With DFT-LDA, we obtain for a (001) film of CoPt (about 9 Å thick ({311} on the underlying cubic axes), with Ir for the outermost Pt) a vacuum work function of 5.1 eV.
Calculations on an Al$_3$Rh(110) slab (P4/mmm) (8.0 Å thick film) with GGA-PBEsol yield a vacuum work function of 4.6 eV.
Calculations on a Mo$_5$Ta(010) slab (Cmmm) (6.7 Å thick film) with PW91 yield a vacuum work function of 4.4 eV.
Calculations on an ordered Hf$_{0.5}$Zr$_{0.5}$N(110) slab (P4/mmm) (9.0 Å thick film) with GGA-PBEsol yield a vacuum work function of 2.2 eV.
With GGA-PBE, we obtain for the (010) surface of FeB-type TiSi (Pnma) (9.1 Å film) a vacuum work function of 3.9 eV.
With GGA-PBE, we obtain for a NiPtGeSi(110) slab (P4mm) (7.1 Å thick film) a vacuum work function of 4.9 eV.
Calculations on a film with its surfaces parallel to the (001) planes of SnNiAu (thickness ≈ 12 Å, Pb substituted for the outermost Sn) with r²SCAN+rVV10 yield a vacuum work function of 4.2 eV.
With GGA-PBE, we obtain for a MoPt2-type Pt$_2$V(001) slab (Immm) (12.6 Å thick film) a vacuum work function of 5.2 eV.
With RPBE, we obtain for a dizirconium silicide(101) slab (I4/mcm) (8.2 Å thick film) a vacuum work function of 3.2 eV.
With WC, we obtain for a Cr$_2$NiTe$_4$(001) slab (C2/m) (11.9 Å thick film) a vacuum work function of 4.6 eV.
With DFT-LDA, we obtain for a freestanding sheet of MoPBr (P6$_3$mc) (2 ML) (remark: doubtful) a vacuum work function of 5.9 eV.
Calculations on a body-centered cubic tantalum(110) slab (7.0 Å thick film) with PW91 yield a vacuum work function of 4.8 eV. Experiment gives the (110) surface of Ta (Im-3m) a work function of 4.8 eV (bcc, single crystal, (110) face, thermionic emission).
Calculations on an Al$_2$NiPt(100) slab (P2$_1$) (4.7 Å thick film) with GGA-PBEsol yield a vacuum work function of 4.7 eV.
With GGA-PBE, we obtain for a NbTa$_3$TiC$_5$(010) slab (Imm2) (6.7 Å thick film) a vacuum work function of 3.5 eV.
With DFT-LDA, we obtain for a (100) film of Pt2GeSi (about 7 Å thick (on the ordered crystal's own axes), with Pb for the outermost Ge) a vacuum work function of 4.6 eV.
With GGA-PBEsol, we obtain for an ordered Zr$_{0.5}$Ti$_{0.5}$Sn(100) slab (Pmn2$_1$) (6.3 Å thick film) a vacuum work function of 4.0 eV.
With PBEsol+D3(BJ), we obtain for a fluorite-type CuAl$_2$(110) slab (Fm-3m) (4.0 Å thick film) a vacuum work function of 4.4 eV.
Calculations on Cl substituting for Te (site 2 of 6) in a sheet of BiSb$_3$Te$_6$ (on 1 of 12 sublattice sites) with RPBE (remark: doubtful) yield a vacuum work function of 4.1 eV.
With GGA-PBE, we obtain for a PdIr(10-11) slab (R-3m) (7.1 Å thick film) a vacuum work function of 5.1 eV.
With DFT-LDA, we obtain for an IrTiO$_4$(100) slab (Cmmm) (6.4 Å thick film) a vacuum work function of 6.1 eV.
Calculations on a Co$_2$La$_2$O$_3$Se$_2$(100) slab (I4/mmm) (4.0 Å thick film) with HSEsol (remark: not the ground state; doubtful: this k-mesh is coarse for a metal) yield a vacuum work function of 4.8 eV.
Calculations on the (110) surface of MnNi2Al (Fm-3m) (8.1 Å film) with DFT-LDA yield a vacuum work function of 4.7 eV.
Calculations on a (001) film of NiSi (about 8 Å thick, with Pd for the outermost Ni) with PW91 yield a vacuum work function of 4.6 eV.
With DFT-LDA, we obtain for a freestanding sheet of ReMoS$_4$ (C2/m) (2 ML) a vacuum work function of 4.7 eV.
With GGA-PBEsol, we obtain for a B2 iron monoaluminide(110) slab (4.0 Å thick film) a vacuum work function of 4.5 eV.
Calculations on a FeNi$_3$(100) slab (Pmmn) (6.1 Å thick film) with GGA-PBE yield a vacuum work function of 5.0 eV.
With revPBE, we obtain for an iridium oxide(001) slab (Pa-3) (7.3 Å thick film) a vacuum work function of 5.3 eV.
Calculations on Bi substituting for Se in a sheet of WSSe (14.3% Bi doping) with GGA-PBEsol (remark: doubtful) yield a vacuum work function of 4.7 eV.
Calculations on a nickel disilicide(111) slab (Fm-3m) (12.6 Å thick film) with GGA-PBE yield a vacuum work function of 4.6 eV. Experimentally, NiSi2 (Fm-3m) has a work function of 5.03 eV.
With optB88-vdW, we obtain for a film with its surfaces parallel to the (100) planes of FeLaSi (roughly 8 angstroms thick, using the ordered phase's crystallographic axes, outermost lanthanum atoms replaced by yttrium) a vacuum work function of 3.1 eV.
With WC, we obtain for a palladium ditelluride(10-10) slab (P-3m1) (7.1 Å thick film) a vacuum work function of 4.8 eV.
With GGA-PBE, we obtain for the (100) surface of TiRuO4 (Cmmm) (6.5 Å film) a vacuum work function of 5.7 eV.